PbHg$_4$Se$_2$Te$_3$ (No. 12) / r²SCAN / electronic DOS in a window of about ±0.2 eV centered on the Fermi energy 0.332 states/eV per atom
RuCuAl$_4$ (No. 123), biaxial ε$_∥$ = +2.25%, (001) plane / LDA / electronic DOS in a window of about ±0.2 eV centered on the Fermi energy 0.436 states/eV per atom / direction-averaged in-plane stress σ$_{ip}$ (positive for tension) 3.776 GPa